Calculated properties

## Bi3AsTe6 (space group R3m), (0001) surface
band alignment in G0W0 (on r2SCAN's bands) results
G0W0 ionization potential: 5.57 eV
electron affinity χ of the lowest-energy surface from G_0W_0: 4.90 eV

## Ag2HgGeTe3S (space group Cm), (221) surface
HSE06, as a correction to r2SCAN+rVV10 results
remark: from the mean of two faces 0.4 eV apart
HSE06-calculated ionization energy (IE): 5.54 eV
HSE06 electron affinity of the most stable surface: 4.75 eV

## Tl₂PbBe₂F₈ (space group R3̄m)
r2SCAN+rVV10 results
volume: 14.4 A^3/atom

## GaZr4N3 (space group P63/mmc)
r2SCAN+rVV10 results
Wulff shape elongation: 1.23
equilibrium crystal shape (ECS) flatness: 1
dominant facet family's share of the equilibrium crystal shape (ECS) area: 36 %
Wulff-averaged surface energy: 2.196 J m-2
nanoparticle formation energy (size 5 nm): -1.430 eV/atom
Wadell sphericity of the Wulff polyhedron: 0.94